Q: What does HSE06+D3(BJ) give for C14H14N4O6 (P-1) (remark: doubtful: the cell isn't fully relaxed)?
A: The theoretical smallest direct gap is 3.529 eV.

Q: What does r²SCAN0 give for Mo2SnS2Se4 (P3m1)?
A: The theoretical smallest direct gap is 2.125 eV.

Q: What does HSE06+D3(BJ) give for WCl6 (P-31m)?
A: The theoretical smallest direct gap is 2.587 eV.

Experiment gives Zn3P2 (P42/nmc) at ambient pressure a band gap of 1.5 eV.
Q: What does hybrid DFT (HSE06) give for tetragonal Zn3P2 (at 20 GPa)?
A: The theoretical smallest direct gap is 1.019 eV.

Q: What does hybrid DFT (HSE06) give for Cu2 In2 S3 Te1 (C2) (at 1 GPa)?
A: The theoretical smallest direct gap is 1.222 eV.

Q: What does hybrid DFT (HSE06) give for Li2 Na2 O2 S2 Ti1 (C2/m)?
A: The theoretical smallest direct gap is 1.255 eV.

Task: estimate the HSE06+D3 result for At2 Cl1 La1 (R3m).
Answer: theoretical smallest direct gap 2.989 eV and hole mass (harmonic mean over directions) 0.544 m_e

Task: estimate the DD-RSH-CAM result for Al7As4Sb3 (R3) (+1.6% uniaxial strain along [0001]).
Answer: theoretical smallest direct gap 2.307 eV

Experiment gives Kr (solid, Fm-3m) a band gap of 11.61 eV.
Task: estimate the DD-r²SCANH result for Kr (Fm-3m).
Answer: theoretical smallest direct gap 12.14 eV

Q: What does hybrid DFT (HSE06) give for Li6 O6 W1 (R-3) (on the lattice of Li6UO6)?
A: The theoretical smallest direct gap is 5.017 eV.

In experiments on SrO (phase not stated) at ambient pressure, the smallest direct gap is 5.79 eV (2 K, at X).
Q: What does DFT (PBEsol) give for B2 SrO (at 20 GPa)?
A: The theoretical smallest direct gap is 2.559 eV.

Task: estimate the DFT (PBEsol) result for Mg3 O8 Si2 Sn1 (C2/m) (-1% biaxial strain in the (100) plane).
Answer: theoretical smallest direct gap 2.571 eV

Task: estimate the HSE06+D3 result for C10H14MgN4O8 (P-1) (-0.75% biaxial strain in the (001) plane).
Answer: theoretical smallest direct gap 4.818 eV

Q: What does DFT-LDA give for Ca2 Lu3 O8 Sc1 (Cm)?
A: The theoretical smallest direct gap is 2.922 eV.

Experiment gives Al0.40Ga0.60As (alloy, F-43m) a band gap of 1.92 eV (film, 296 K, band-edge photoluminescence peak energy, composition by AES).
Q: What does hybrid DFT (HSE06) give for Al2 As5 Ga3 (I-4m2) (+1.5% uniaxial strain along [100]) (remark: doubtful: the k-mesh, or the interpolation on it, may be too coarse)?
A: The theoretical smallest direct gap is 1.713 eV.

Q: What does r²SCAN0 give for Ge1 O4 Si1 (I41md) (+1.5% biaxial strain in the (001) plane)?
A: The theoretical smallest direct gap is 6.370 eV.